Calculated properties

crystal; symmetry; system; theory; remark; Q_vac (equilibrium, from the most stable site) [eV]
cubic wolfram (W); Im-3m; dissolved Co; r²SCAN; this method missed its lab check on differences between solutes; 5.30